Computed values

formula & case & functional & remark & result \\
\hline
non-crystalline SiO2 with 4.1 surface OH groups per square nanometer & MoO2Cl2 adsorbed on a full inhibitor layer of butylphosphonic acid (bound by BuPO3H2 + OH* → PC4H10O3* + H2O; 3.4 per nm²), A = 1.45 nm² per cell & HSE06-D3(BJ)//r2SCAN+rVV10 & not checked against measurements; includes a rearrangement of the surface; one patch of a glass that a learned potential made; the slab has a lower form & molecular adsorption energy (negative if bound) -0.84 eV \\
gaseous B(OH2)⁻ & singlet, in loosely held pieces, anion of: aquaboron & ωB97X-D3(BJ) & - & mode 1 harmonic frequency (6 modes sorted low to high) 78 1/cm; mode 2 harmonic frequency (6 modes sorted low to high) 235 1/cm; mode 3 harmonic frequency (6 modes sorted low to high) 528 1/cm; mode 4 harmonic frequency (6 modes sorted low to high) 541 1/cm; mode 5 harmonic frequency (6 modes sorted low to high) 1752 1/cm; mode 6 harmonic frequency (6 modes sorted low to high) 4271 1/cm \\